DFT results

When a C atom (in a molecule with no bond to the surface; bonded to 3 H and O; one of 2 alike) of intact adsorbed SiMe2(OMe)2 on α-cristobalite SiO2(101) with 4.9 single silanols per nm² (coverage 0.61 per nm²) is calculated with PBEsol ΔSCF on r2SCAN+rVV10 geometries (remark: not checked against measurements), the core-level C 1s binding-energy shift (relative to C bonded to 3 H and O in gaseous SiMe2(OMe)2) is -0.11 eV.